r2SCAN+rVV10 predicts that a 4-atom Al cluster on monolayer MoS2 (lowest heaped or upright form) has a shortest Al-Al distance within the cluster of 2.50 Å, a shortest distance to a surface S atom of 2.39 Å, a net Bader charge on the cluster of 1.47 e, a net Hirshfeld spin moment on the cluster of 0.0 μB and an adhesion energy against the free cluster frozen in this shape (positive if bound) of 1.86 eV.

r2SCAN+rVV10 gives adsorbed Al cluster of size n = 5 on Ir(111) (energetically preferred flat adsorption geometry) a shortest Al-Al distance within the cluster of 2.75 Å, a shortest distance to a surface Ir atom of 2.45 Å, a net Bader charge on the cluster of 6.74 e, a net Hirshfeld spin moment on the cluster of 0.0 μB and an adhesion energy against the free cluster frozen in this shape (positive if bound) of 16.00 eV.

DFT-PBEsol predicts that a 3-atom Al cluster on bare distorted cubic TaN(100) (energetically preferred flat adsorption geometry) (remark: a soft, vacancy-free slab, unlike the real crystal) has a shortest Al-Al distance within the cluster of 2.98 Å, a shortest distance to a surface N atom of 1.94 Å, a net Bader charge on the cluster of 1.51 e, a net Hirshfeld spin moment on the cluster of 0.0 μB and an adhesion energy against the free cluster frozen in this shape (positive if bound) of 7.53 eV.

r2SCAN+rVV10 gives adsorbed Al cluster of size n = 2 on Mo(110) (energetically preferred flat adsorption geometry) a shortest Al-Al distance within the cluster of 2.68 Å, a shortest distance to a surface Mo atom of 2.55 Å, a net Bader charge on the cluster of 1.01 e, a net Hirshfeld spin moment on the cluster of 0.0 μB and an adhesion energy against the free cluster frozen in this shape (positive if bound) of 7.15 eV.

r2SCAN+rVV10 gives 3-atom aluminum cluster on the (111) surface of silicon, each top Si atom capped by one H (energetically preferred flat adsorption geometry) (remark: the flat form may be barely stable, or a saddle; the flat form isn't level) a shortest Al-Al distance within the cluster of 2.65 Å, a shortest distance to a surface H atom of 1.88 Å, a net Hirshfeld spin moment on the cluster of 0.4 μB and an adhesion energy against the free cluster frozen in this shape (positive if bound) of 1.17 eV.

DFT-PBEsol gives Al_4 on β-Mo2N-structured tetragonal W2N(001), bare surface (energetically preferred flat adsorption geometry) (remark: the surface is metastable, as it has a lower form) a shortest Al-Al distance within the cluster of 2.93 Å, a shortest distance to a surface N atom of 1.94 Å, a net Bader charge on the cluster of 3.05 e, a net Hirshfeld spin moment on the cluster of 0.0 μB and an adhesion energy against the free cluster frozen in this shape (positive if bound) of 13.00 eV.

r2SCAN+rVV10 predicts that Al_3 cluster adsorbed on Al(111) (minimum-energy piled-up or vertical arrangement) has a shortest Al-Al distance within the cluster of 2.64 Å, a shortest distance to a surface Al atom of 2.65 Å, a net Hirshfeld spin moment on the cluster of 0.0 μB and an adhesion energy against the free cluster frozen in this shape (positive if bound) of 4.42 eV.

r2SCAN+rVV10 predicts that an adsorbed aluminum cluster of 6 atoms on single-layer WSe2 (energetically preferred flat adsorption geometry) (remark: the flat form isn't level) has a shortest Al-Al distance within the cluster of 2.55 Å, a shortest distance to a surface Se atom of 2.59 Å, a net Hirshfeld spin moment on the cluster of 1.5 μB and an adhesion energy against the free cluster frozen in this shape (positive if bound) of 1.67 eV.

r2SCAN+rVV10 predicts that Al_2/α-cristobalite SiO2(101) with 4.9 single Si–OH groups per nm² (minimum-energy piled-up or vertical arrangement) has a shortest Al-Al distance within the cluster of 2.55 Å, a shortest distance to a surface O atom of 2.02 Å, a net Bader charge on the cluster of 0.24 e, a net Hirshfeld spin moment on the cluster of 1.6 μB and an adhesion energy against the free cluster frozen in this shape (positive if bound) of 0.77 eV.

r2SCAN+rVV10 gives the Al_5 cluster on H-terminated 4H-SiC(0001) (one H per top-layer Si atom) (energetically preferred flat adsorption geometry) a shortest Al-Al distance within the cluster of 2.47 Å, a shortest distance to a surface H atom of 2.79 Å, a net Hirshfeld spin moment on the cluster of 0.8 μB and an adhesion energy against the free cluster frozen in this shape (positive if bound) of 0.49 eV.

r2SCAN+rVV10 gives a 3-atom aluminum cluster supported on bare β-Si3N4(0001) (energetically preferred flat adsorption geometry) (remark: the surface is metastable, as it has a lower form) a shortest Al-Al distance within the cluster of 2.64 Å, a shortest distance to a surface N atom of 1.81 Å, a net Bader charge on the cluster of 4.07 e, a net Hirshfeld spin moment on the cluster of 0.8 μB and an adhesion energy against the free cluster frozen in this shape (positive if bound) of 10.43 eV.

DFT-PBEsol gives the clean Ti-terminated TiN(111) surface with an adsorbed Al_5 cluster (energetically preferred flat adsorption geometry) (remark: includes a change of the slab's own moment; the slab's magnetism may be an artefact) a shortest Al-Al distance within the cluster of 2.64 Å, a shortest distance to a surface Ti atom of 2.65 Å, a net Bader charge on the cluster of -1.99 e, a net Hirshfeld spin moment on the cluster of 0.0 μB and an adhesion energy against the free cluster frozen in this shape (positive if bound) of 12.79 eV.

r2SCAN+rVV10 gives a 2-atom Al cluster on hydroxylated α-Al2O3(0001), with 15.3 bridging OH per nm² (lowest heaped or upright form) a shortest Al-Al distance within the cluster of 2.57 Å, a shortest distance to a surface O atom of 1.91 Å, a net Bader charge on the cluster of 0.21 e, a net Hirshfeld spin moment on the cluster of 1.6 μB and an adhesion energy against the free cluster frozen in this shape (positive if bound) of 1.57 eV.

DFT-PBEsol predicts that adsorbed Al cluster of size n = 4 on Rh(111) (energetically preferred flat adsorption geometry) has a shortest Al-Al distance within the cluster of 2.75 Å, a shortest distance to a surface Rh atom of 2.40 Å, a net Bader charge on the cluster of 4.55 e, a net Hirshfeld spin moment on the cluster of 0.0 μB and an adhesion energy against the free cluster frozen in this shape (positive if bound) of 13.69 eV.

r2SCAN+rVV10 predicts that a 4-atom Al cluster on bare ZrN(100) (lowest flat-lying form) has a shortest Al-Al distance within the cluster of 3.05 Å, a shortest distance to a surface N atom of 2.00 Å, a net Bader charge on the cluster of 0.65 e, a net Hirshfeld spin moment on the cluster of 0.0 μB and an adhesion energy against the free cluster frozen in this shape (positive if bound) of 9.79 eV.

r2SCAN+rVV10 predicts that a 6-atom Al cluster on graphene (lowest heaped or upright form) (remark: the program warned about an electronic state) has a shortest Al-Al distance within the cluster of 2.54 Å, a shortest distance to a surface C atom of 3.44 Å, a net Bader charge on the cluster of 0.06 e, a net Hirshfeld spin moment on the cluster of 2.0 μB and an adhesion energy against the free cluster frozen in this shape (positive if bound) of 0.48 eV.

r2SCAN+rVV10 predicts that a 6-atom Al cluster on the bare MgO(100) surface (energetically preferred flat adsorption geometry) has a shortest Al-Al distance within the cluster of 2.74 Å, a shortest distance to a surface O atom of 1.96 Å, a net Bader charge on the cluster of 0.58 e, a net Hirshfeld spin moment on the cluster of 0.0 μB and an adhesion energy against the free cluster frozen in this shape (positive if bound) of 5.14 eV.

r2SCAN+rVV10 gives an adsorbed aluminum cluster of 6 atoms on single-layer WS2 (minimum-energy piled-up or vertical arrangement) a shortest Al-Al distance within the cluster of 2.55 Å, a shortest distance to a surface S atom of 2.70 Å, a net Bader charge on the cluster of 1.23 e, a net Hirshfeld spin moment on the cluster of 0.0 μB and an adhesion energy against the free cluster frozen in this shape (positive if bound) of 1.45 eV.

r2SCAN+rVV10 predicts that a 2-atom Al cluster on bare InP(110) (lowest flat-lying form) (remark: the flat form isn't level) has a shortest Al-Al distance within the cluster of 2.66 Å, a shortest distance to a surface P atom of 2.44 Å, a net Bader charge on the cluster of 1.26 e, a net Hirshfeld spin moment on the cluster of 0.0 μB and an adhesion energy against the free cluster frozen in this shape (positive if bound) of 3.77 eV.

DFT-PBEsol predicts that adsorbed Al cluster of size n = 6 on Ti(0001) (minimum-energy piled-up or vertical arrangement) (remark: the program warned about an electronic state; the slab's magnetism may be an artefact) has a shortest Al-Al distance within the cluster of 2.61 Å, a shortest distance to a surface Ti atom of 2.66 Å, a net Hirshfeld spin moment on the cluster of 0.0 μB and an adhesion energy against the free cluster frozen in this shape (positive if bound) of 12.89 eV.

r2SCAN+rVV10 predicts that a 4-atom Al cluster on bare GaAs(110) (lowest flat-lying form) (remark: the flat form isn't level) has a shortest Al-Al distance within the cluster of 2.55 Å, a shortest distance to a surface As atom of 2.51 Å, a net Bader charge on the cluster of 2.96 e, a net Hirshfeld spin moment on the cluster of 0.0 μB and an adhesion energy against the free cluster frozen in this shape (positive if bound) of 6.47 eV.

r2SCAN+rVV10 gives Al_6 on unpassivated Ge(100) p(2×2) (buckled-dimer reconstruction) (energetically preferred flat adsorption geometry) (remark: may include a change of the surface itself; the flat form isn't level) a shortest Al-Al distance within the cluster of 2.51 Å, a shortest distance to a surface Ge atom of 2.42 Å, a net Bader charge on the cluster of 4.40 e, a net Hirshfeld spin moment on the cluster of 0.0 μB and an adhesion energy against the free cluster frozen in this shape (positive if bound) of 11.64 eV.